r2SCAN gives an In atom (bonded to 6 O; 3.84 Å from the defect) at an O vacancy holding one H (charge +1; as H on metal; the missing O was bonded to 2 In and 1 Zn; nearest metals Zn at 1.8 Å, In at 2.1 Å, In at 2.6 Å, In at 3.7 Å and Zn at 3.8 Å) in a-InZnO (In:Zn = 2:1) (remark: such values missed their lab check, which had only other elements; a learned potential made the glass; includes a lasting rearrangement of the glass) a ¹¹⁵In nuclear quadrupole coupling constant (C_Q) of 127 MHz and an electric-field-gradient (EFG) asymmetry η of 0.86.